Y₃Ni₆Zn₅ in No. 71, (123) surface plane, no spin / r²SCAN / electron work function 3.8 eV
Sr₂TmTaO₆ in No. 14 / r²SCAN / density ρ 7.46 g/cm³ / E_compound − E_competing phases -58 meV/atom
La₂RuRh₄B₄ in No. 69, (010) surface plane / r²SCAN / surface formation energy 1.8 J m⁻²
ordered Ta₀.₇₅Nb₀.₂₅C in No. 65 / r²SCAN / rms group velocity of electrons at the Fermi energy 8.60 10⁵ m/s / plasma frequency along the a axis 7.02 eV / plasma frequency for light polarized along b 7.38 eV / c-axis plasma frequency 7.48 eV
CaAg₄Al₈ in No. 139, (101) surface plane / r²SCAN / surface formation energy 0.9 J m⁻²
RbLaSe₄ in No. 125 / DD-RSH-CAM with spin-orbit coupling / theoretical E_gap 1.9 eV
Y₁₁Ni₄Al₉ in No. 65 / r²SCAN / room-temperature resistivity 56 micro-ohm cm
LaAgTl₂ in No. 139 / r²SCAN / formation energy from the elements -0.4 eV atom⁻¹
Sr2O(SO4) in C2/m / r2SCAN0 / atomic volume 15 A^3/atom
LuMoO4 in P2/c, temperature: 300 / Boltzmann equation in r2SCAN (remark: without scattering by spins) / Tr(κL)/3 (r2SCAN, T = 300 K) 6.13 W/(m·K) / lattice thermal conductivity along the least conductive direction at 300 K (BTE, r2SCAN) 4.92 W/(m·K) / anisotropy factor κ_lat(max)/κ_lat(min) at T = 300 K from the BTE with the r2SCAN meta-GGA 1.44
chalcopyrite BeSnAs₂ / Boltzmann equation in the hybrid HSE06 / κC/(κP + κC) at 300 K (phonon BTE, HSE06) 0.45 % / κ_lat anisotropy (most conductive over least conductive direction) at T = 300 K in HSE06 1.13 / phonon thermal conductivity κph at 300 K in the direction of poorest heat conduction, calculated with HSE06 24.99 W/(m·K) / mean phonon Γ/ω (HSE06, 300 K) 0.3 % / average lattice thermal conductivity at 300 K from the Boltzmann transport equation (HSE06) 27.15 W/(m·K)
CaMg30VO32 in P4/mmm / r2SCAN+U (remark: the magnetic order is undecided) / maximum local magnetic moment 2.22 μB / magnetization 0.06 T / ferromagnetic stabilization energy relative to the lowest competing magnetic order 0.0 meV per magnetic atom
Ga₄BiSb₃ in No. 215, wavelength: 250, thickness: 10 / PBEsol (remark: only rough, in a semimetal) / ratio of the two largest principal plasma energies (smaller/larger) 1
Ca₃Te₂S in No. 15 / r2SCAN+rVV10 / lattice thermal conductivity along the most conductive direction at 300 K (BTE, r2SCAN) 2.51 W/(m·K)
calcite-type VBO₃ / Boltzmann equation in the hybrid HSE06 (remark: without scattering by spins) / lattice thermal conductivity anisotropy ratio κ_max/κ_min at 300 K (BTE, HSE06) 1.07 / lowest directional lattice thermal conductivity at 300 K from the Boltzmann transport equation with HSE06 32.17 W/(m·K) / average lattice thermal conductivity at 300 K from the Boltzmann transport equation (HSE06) 33.76 W/(m·K) / average lattice thermal conductivity at 300 K for a grain size of 50 nm (HSE06) 17.0 W/(m·K)
wakefieldite (YVO₄) / PBE0 / clamped-ion dielectric permittivity ε(∞) 3.73 / min ω_opt(Γ) 105 cm-1 / frequency of the highest optical mode at the Γ point (LO–TO splitting included) 992 cm-1
Sr4Fe3O10 in I4/mmm / r²SCAN / density ρ 5.53 g/cm³ / E_compound − E_competing phases -3 meV/atom / atomization energy per atom 5.30 eV atom⁻¹ / electronic density of states at the Fermi level N(EF) 0.11 per eV per atom
La2O in P4/mmm / r2SCAN+rVV10 / formation energy from the elements -2.1 eV atom⁻¹
KPd₂Se₃ in No. 166 / r²SCAN / formation energy from the elements -0.7 eV atom⁻¹
CuScS₂ in No. 156, (101̄3) surface plane / r²SCAN / surface formation energy 0.6 J m⁻²
NbI₂Cl₂ in No. 71 / phonons at Γ and the response to a field (r2SCAN+rVV10) / relative permittivity εr (static, AMSET input) 8.5 / effective polar phonon energy 24 meV
ordered Mg₀.₅Zn₀.₅S in No. 115 / HSEsol, of the electrons alone, at long wavelengths / birefringence 0.025 / refractive index 2.117
Sc₂GaP in No. 63 / r²SCAN / net magnetic moment μ 0.0 μB per atom
NaLuCl₄ in No. 60 / HSE06 / theoretical E_gap 6.6 eV